First-principles data

r2SCAN+rVV10 gives RuCp2 adsorbed on amorphous HfO2 with 6.7 OH per nm² (non-dissociative adsorption, θ = 0.84 nm⁻²) (remark: not checked against measurements; one small patch, and a learned potential made the glass) an energy of adsorption, negative when adsorption is favorable of -1.05 eV. rev-vdW-DF2//r2SCAN+rVV10 predicts that Zr(NMe2)4 adsorbed on hydroxylated bixbyite Y2O3(111), with 3.1 bridging OH per nm² (non-dissociative adsorption, θ = 0.52 nm⁻²) (remark: not checked against measurements) has an energy of adsorption, negative when adsorption is favorable of -1.96 eV. RPBE//rev-vdW-DF2 gives SiCl3F adsorbed on Si-terminated hexagonal MoSi2(10-11) (remark: the same calculation in rev-vdW-DF2 missed its lab check) an E_ad (negative = bound) of 0.22 eV and a formation energy referenced to gas-phase HF, SiH4, HCl and H2 of -3.00 eV. RPBE//rev-vdW-DF2 gives CH3OH* on Ni(111) (remark: the same calculation in rev-vdW-DF2 missed its lab check) an E_ad (negative = bound) of 0.00 eV and a ΔE_form with CH4, H2O and H2 gases as the energy reference of 1.29 eV. RPBE-D3//r2SCAN+rVV10 predicts that MgCp2 adsorbed on bare Si(100), with buckled dimers (p(2×2)) (non-dissociative adsorption, θ = 0.85 nm⁻²) (remark: the same calculation in r2SCAN+rVV10 missed its lab check; partly dissociated, with a bond stretched by over 18%) has an energy of adsorption, negative when adsorption is favorable of -1.89 eV. HSE06-D3//r2SCAN+rVV10 gives C2H4 on AlN(0001), top Al atoms three-quarters NH2-terminated and one-quarter NH3-terminated (non-dissociative adsorption, θ = 1.00 nm⁻²) (remark: not checked against measurements; the slab has an unscreened polarization field) an energy of adsorption, negative when adsorption is favorable of -0.23 eV. r2SCAN+rVV10 gives (3-dimethylaminopropyl)dimethylindium adsorbed on bare bixbyite In2O3(111) (non-dissociative adsorption, θ = 0.56 nm⁻²) (remark: not checked against measurements; partly dissociated, with a bond stretched by over 18%; electrons probably enter the slab's conduction band, so it's sensitive to the cell and method; a lower structure may have been missed) an energy of adsorption, negative when adsorption is favorable of -2.59 eV. HSE06-D3//r2SCAN+rVV10 predicts that SiMe3Cl adsorbed on GaN(0001), with NH2 on three in four of the top Ga atoms and NH3 on the rest (non-dissociative adsorption, θ = 0.95 nm⁻²) (remark: not checked against measurements; the slab has an unscreened polarization field) has an energy of adsorption, negative when adsorption is favorable of -0.48 eV. r2SCAN+rVV10 gives MgCp2 adsorbed on a free monolayer of WSe2 (coverage 0.66 per nm², intact) (remark: not checked against measurements) an energy of adsorption, negative when adsorption is favorable of -0.51 eV. ωB97M-V//r2SCAN+rVV10 predicts that adsorbed HfCl4 on β-Si3N4(0001) terminated with 6.0 F plus 6.0 NH per nm² (non-dissociative adsorption, θ = 0.67 nm⁻²) (remark: not checked against measurements) has an energy of adsorption, negative when adsorption is favorable of -0.72 eV. optB88-vdW//rev-vdW-DF2 gives RuCl2(CO)3 adsorbed on Ru(0001) precovered with 9.8 H per nm² (1.02 nm² cell) (remark: the same calculation in rev-vdW-DF2 missed its lab check on clean surfaces) an E_ad (negative = bound) of -3.57 eV. ωB97M-V//r2SCAN+rVV10 predicts that SiH3(NMe2) adsorbed on α-cristobalite SiO2(101) with 4.9 Si-CH3 per nm² (coverage 0.61 per nm², intact) (remark: not checked against measurements) has an energy of adsorption, negative when adsorption is favorable of -0.38 eV. RPBE//rev-vdW-DF2 predicts that N(CH3)3* on Co(0001) (remark: the same calculation in rev-vdW-DF2 missed its lab check) has an E_ad (negative = bound) of 0.08 eV and a ΔE_form with CH4, NH3 and H2 gases as the energy reference of 3.24 eV. optB88-vdW//rev-vdW-DF2 gives CH3CH2CH3* on Ni/Si-terminated NiSi(111) (remark: the same calculation in rev-vdW-DF2 missed its lab check) an E_ad (negative = bound) of -0.42 eV and a ΔE_form (ref. CH4(g) and H2(g)) of 0.92 eV. HSE06-D3//r2SCAN+rVV10 gives SiCl4 adsorbed on bare anatase TiO2(001) (coverage 0.78 per nm², intact) (remark: not checked against measurements; the real surface's reconstruction is left out; at best metastable, as a reacted form is lower in r2SCAN+rVV10) an energy of adsorption, negative when adsorption is favorable of -2.25 eV. rev-vdW-DF2 predicts that CH3NH2(ads) on TaSi2(10-12) with Si termination (remark: this method missed its lab check) has an E_ad (negative = bound) of -1.04 eV and a ΔE_form with CH4, NH3 and H2 gases as the energy reference of 0.00 eV.